| Compound | System | Functional | Remark | Result |
|---|---|---|---|---|
| polar o-HfO2 with 6.25% of the cations replaced by Gd and 1.56% of the O sites left vacant as compensation | (001) layer biaxially strained by +2%, one Hf30Gd2O63 quasirandom cell, no configurational averaging | r²SCAN+rVV10 | not checked against measurements | average low-frequency dielectric constant at constant strain 23.6; static dielectric constant perpendicular to the film plane at constant strain 24.4; ε_∞ (mean) 4.67; static relative permittivity ε_r along the long axis a at constant strain 20.2; ε_22^S (static) 26.1; polar-axis (c) static dielectric constant, strain-clamped 24.4 |
| polar o-ZrO2 with 6.25% of the cations replaced by Gd and 1.56% of the O sites left vacant as compensation | (001) layer biaxially strained by +3%, one Zr30Gd2O63 quasirandom cell, no configurational averaging | DFT (LDA) | not checked against measurements | average low-frequency dielectric constant at constant strain 28.7; static dielectric constant perpendicular to the film plane at constant strain 30.7; ε_∞ (mean) 5.41; static relative permittivity ε_r along the long axis a at constant strain 23.3; ε_22^S (static) 32.3; polar-axis (c) static dielectric constant, strain-clamped 30.7 |
| polar o-HfO2 with 12.5% of the cations replaced by Cr and 3.12% of the O sites left vacant as compensation | σ = 0, single SQS configuration, Hf28Cr4O62 | DFT (LDA) | - | average low-frequency dielectric constant at constant strain 21.2; static relative permittivity ε_r along the long axis a at constant strain 19.3; ε_22^S (static) 21.9; polar-axis (c) static dielectric constant, strain-clamped 22.4 |
| polar o-Hf0.5Zr0.5O2 with 18.8% of the cations replaced by Lu and 4.69% of the O sites left vacant as compensation | σ = 0, single SQS configuration, Hf13Zr13Lu6O61 | r²SCAN+rVV10 | the polar phase is strongly distorted | average low-frequency dielectric constant at constant strain 23.8; static relative permittivity ε_r along the long axis a at constant strain 20.8; ε_22^S (static) 23.9; polar-axis (c) static dielectric constant, strain-clamped 26.7 |
| polar o-HfO2 with 12.5% of the cations replaced by La and 3.12% of the O sites left vacant as compensation | (001) layer biaxially strained by 0%, one Hf28La4O62 quasirandom cell, no configurational averaging | DFT (PBEsol) | not checked against measurements | average low-frequency dielectric constant at constant strain 25.5; static dielectric constant perpendicular to the film plane at constant strain 28.1; ε_∞ (mean) 5.06; static relative permittivity ε_r along the long axis a at constant strain 22.8; ε_22^S (static) 25.6; polar-axis (c) static dielectric constant, strain-clamped 28.1 |
| P21/c-phase ZrO2 with 6.25% of cation sites Al, 6.25% of cation sites Sc and 3.12% of O sites vacant to compensate charge | σ = 0, single SQS configuration, Zr28Al2Sc2O62 | DFT (r2SCAN) | - | average low-frequency dielectric constant at constant strain 20.7; smallest principal static relative permittivity, strain-clamped 17.3; ε_2^S (static, ε_1^S ≤ ε_2^S ≤ ε_3^S, principal values) 20.8; highest principal static k value at fixed strain 23.9 |
| tetragonal (P42/nmc) Hf0.5Zr0.5O2 co-doped with La on 6.25% and Ge on 3.12% of the cation sites, with compensating vacancies on 1.56% of the O sites | σ = 0, single SQS configuration, Zr15Hf14La2GeO63 | r²SCAN+rVV10 | this method missed its lab check | average low-frequency dielectric constant at constant strain 39.8; smallest principal static relative permittivity, strain-clamped 22.2; ε_2^S (static, ε_1^S ≤ ε_2^S ≤ ε_3^S, principal values) 44.1; highest principal static k value at fixed strain 52.9 |
| (111)-oriented SrTiO3/SrSnO3 perovskite superlattice | period of 3 + 1 cation planes, relaxed to zero stress, C2/m, pseudocubic frame with a ≤ b ≤ c, mechanically clamped single-domain response at 0 K | r²SCAN+rVV10 with PBEsol's Born charges and ε∞ | this method missed its lab check; omits the quantum motion that keeps real SrTiO3 non-polar | directionally averaged static relative permittivity ε_r 110; out-of-plane static relative permittivity 58.0; static relative permittivity along the a axis 96.4; b-axis static k value 117; c-axis static dielectric constant 117 |
| Ge+Ti co-substituted ZrO2 with the tetragonal P42/nmc structure (cation-site fractions: 3.12% Ge, 3.12% Ti) | σ = 0, single SQS configuration, Zr30GeTiO64 | DFT (LDA) | the same calculation in r2SCAN+rVV10 missed its lab check; the cell is held, and may deform if free | average low-frequency dielectric constant at constant strain 37.3; smallest principal static relative permittivity, strain-clamped 22.8; ε_2^S (static, ε_1^S ≤ ε_2^S ≤ ε_3^S, principal values) 41.9; highest principal static k value at fixed strain 47.2 |
| tetragonal (P42/nmc) ZrO2:Ga with Ga at a cation-site fraction of 6.25% and compensating V_O at an O-site fraction of 1.56% | epitaxially strained to the (111) plane of the polar phase at -1% biaxial strain, in its own lowest-energy orientation, single Zr30Ga2O63 SQS | DFT (LDA) | the same calculation in r2SCAN+rVV10 missed its lab check; functionals disagree widely | average low-frequency dielectric constant at constant strain 36.4; static ε_zz at fixed strain, z along the film normal and the fourfold axis at about 55° to z 41.0; smallest principal static relative permittivity, strain-clamped 21.0; ε_2^S (static, ε_1^S ≤ ε_2^S ≤ ε_3^S, principal values) 38.1; highest principal static k value at fixed strain 50.1 |
| Sc+Ta co-substituted ZrO2 with the tetragonal P42/nmc structure (cation-site fractions: 6.25% Sc, 6.25% Ta) | σ = 0, single SQS configuration, Zr28Sc2Ta2O64 | DFT (LDA) | the same calculation in r2SCAN+rVV10 missed its lab check | average low-frequency dielectric constant at constant strain 49.0; smallest principal static relative permittivity, strain-clamped 20.8; ε_2^S (static, ε_1^S ≤ ε_2^S ≤ ε_3^S, principal values) 55.2; highest principal static k value at fixed strain 71.0 |
| Hf0.5Zr0.5O2 with the monoclinic P21/c structure, Y acceptors on 6.25% of the cation sublattice, O-site vacancies (1.56%) providing charge compensation | epitaxially strained to the (001) plane of the polar phase at -3% biaxial strain, in its own lowest-energy orientation, single Hf15Zr15Y2O63 SQS | DFT (r2SCAN) | not checked against measurements | average low-frequency dielectric constant at constant strain 17.5; static permittivity normal to the film at fixed strain, with its long axis along the film's normal and its twofold axis in the film's plane 15.4; ε_∞ (mean) 4.65; smallest principal static relative permittivity, strain-clamped 15.1; ε_2^S (static, ε_1^S ≤ ε_2^S ≤ ε_3^S, principal values) 18.2; highest principal static k value at fixed strain 19.1 |
| tetragonal (P42/nmc) ZrO2 co-doped with Al on 3.12% and Gd on 3.12% of the cation sites, with compensating vacancies on 1.56% of the O sites | σ = 0, single SQS configuration, Zr30AlGdO63 | DFT (PBEsol) | the same calculation in r2SCAN+rVV10 missed its lab check | average low-frequency dielectric constant at constant strain 44.8; smallest principal static relative permittivity, strain-clamped 21.3; ε_2^S (static, ε_1^S ≤ ε_2^S ≤ ε_3^S, principal values) 53.4; highest principal static k value at fixed strain 59.5 |
| zirconium-doped HfO2 in the polar Pca2_1 phase, Zr on 75% of cation sites | σ = 0, single SQS configuration, Zr24Hf8O64 | DFT (PBEsol) | - | average low-frequency dielectric constant at constant strain 25.3; static relative permittivity ε_r along the long axis a at constant strain 22.0; ε_22^S (static) 27.9; polar-axis (c) static dielectric constant, strain-clamped 26.0 |
| Hf0.75Zr0.25O2 with the monoclinic P21/c structure, Sr acceptors on 6.25% of the cation sublattice, O-site vacancies (3.12%) providing charge compensation | σ = 0, single SQS configuration, Hf23Zr7Sr2O62 | hybrid DFT (HSE06) | - | average low-frequency dielectric constant at constant strain 17.8; smallest principal static relative permittivity, strain-clamped 15.4; ε_2^S (static, ε_1^S ≤ ε_2^S ≤ ε_3^S, principal values) 18.8; highest principal static k value at fixed strain 19.3 |
| polar orthorhombic (Pca21) ZrO2 with Sr on 6.25% of the cation sites and compensating vacancies on 3.12% of the O sites | stress-free, one quasi-random Zr30Sr2O62 cell | hybrid DFT (HSE06) | - | average low-frequency dielectric constant at constant strain 26.0; static relative permittivity ε_r along the long axis a at constant strain 23.1; ε_22^S (static) 25.9; polar-axis (c) static dielectric constant, strain-clamped 29.0 |
| polar o-HfO2 with 6.25% of the cations replaced by Cd and 3.12% of the O sites left vacant as compensation | σ = 0, single SQS configuration, Hf30Cd2O62 | DFT (PBEsol) | - | average low-frequency dielectric constant at constant strain 21.8; static relative permittivity ε_r along the long axis a at constant strain 20.0; ε_22^S (static) 23.1; polar-axis (c) static dielectric constant, strain-clamped 22.4 |
| Sc,Nb-codoped polar orthorhombic ZrO2 (Pca2₁) with 6.25% Sc and 6.25% Nb on the cation sites | σ = 0, single SQS configuration, Zr28Sc2Nb2O64 | DFT (PBEsol) | - | average low-frequency dielectric constant at constant strain 27.1; static relative permittivity ε_r along the long axis a at constant strain 23.3; ε_22^S (static) 29.8; polar-axis (c) static dielectric constant, strain-clamped 28.3 |
| Ca-Mo co-doped m-HfO2 (P21/c), 6.25 cat% Ca and 6.25 cat% Mo | σ = 0, single SQS configuration, Hf28Ca2Mo2O64 | DFT (LDA) | - | average low-frequency dielectric constant at constant strain 19.2; smallest principal static relative permittivity, strain-clamped 15.5; ε_2^S (static, ε_1^S ≤ ε_2^S ≤ ε_3^S, principal values) 20.2; highest principal static k value at fixed strain 21.8 |
| Ti-doped tetragonal HfO2 (P42/nmc) with 6.25% of the cation sites substituted | epitaxially strained to the (001) plane of the polar phase at 0% biaxial strain, in its own lowest-energy orientation, single Hf30Ti2O64 SQS | r²SCAN+rVV10 | this method missed its lab check; the tetragonal cell is distorted, and is tetragonal only on average | average low-frequency dielectric constant at constant strain 32.8; zero-frequency out-of-plane permittivity, strain-clamped, with in-plane fourfold axis 41.6; smallest principal static relative permittivity, strain-clamped 18.4; ε_2^S (static, ε_1^S ≤ ε_2^S ≤ ε_3^S, principal values) 38.3; highest principal static k value at fixed strain 41.9 |
| Ti-site-substituted SrTiO3 in the perovskite structure (1 Hf per 4 f.u.) | (001) film, +1% biaxial strain, space group P1, pseudocubic axes with a ≤ b, single domain, T = 0 K, constant strain | DFT (PBEsol) | the same calculation in r2SCAN+rVV10 missed its lab check; for one orientation of the dopants; the cell is polar, so this may be a frozen ferroelectric's response; omits the quantum motion that keeps real SrTiO3 non-polar | directionally averaged static relative permittivity ε_r 61.1; static dielectric constant ε_s normal to the film plane 53.9; static relative permittivity along the a axis 63.0; b-axis static k value 66.3; c-axis static dielectric constant 53.9 |
| titanium-doped Hf0.5Zr0.5O2 in the polar Pca2_1 phase, Ti on 6.25% of cation sites | (001) layer biaxially strained by +2%, one Hf15Zr15Ti2O64 quasirandom cell, no configurational averaging | DFT (LDA) | not checked against measurements | average low-frequency dielectric constant at constant strain 27.3; static dielectric constant perpendicular to the film plane at constant strain 27.6; ε_∞ (mean) 5.45; static relative permittivity ε_r along the long axis a at constant strain 23.0; ε_22^S (static) 31.2; polar-axis (c) static dielectric constant, strain-clamped 27.6 |
| perovskite SrTiO3 | (110) film clamped to the lattice of SrIrO3, space group Cc, pseudocubic axes a ≤ b, single domain at 0 K and fixed strain | DFT (PBEsol) | the same calculation in r2SCAN+rVV10 missed its lab check; a very soft mode makes the permittivity uncertain normal to the film; the cell is polar, so this may be a frozen ferroelectric's response; omits the quantum motion that keeps real SrTiO3 non-polar | directionally averaged static relative permittivity ε_r 229; static dielectric constant ε_s normal to the film plane 229; static relative permittivity along the a axis 292; b-axis static k value 293; c-axis static dielectric constant 103 |
| tetragonal (P42/nmc) Hf0.5Zr0.5O2 with Be on 3.12% of the cation sites and compensating vacancies on 1.56% of the O sites | clamped to the polar phase's (001) plane at 0% biaxial strain, in its own lowest orientation, one quasi-random Zr16Hf15BeO63 cell | DFT (r2SCAN) | the same calculation in r2SCAN+rVV10 missed its lab check; the tetragonal cell is distorted, and is tetragonal only on average | average low-frequency dielectric constant at constant strain 33.9; zero-frequency out-of-plane permittivity, strain-clamped, with in-plane fourfold axis 39.5; smallest principal static relative permittivity, strain-clamped 19.4; ε_2^S (static, ε_1^S ≤ ε_2^S ≤ ε_3^S, principal values) 39.1; highest principal static k value at fixed strain 43.0 |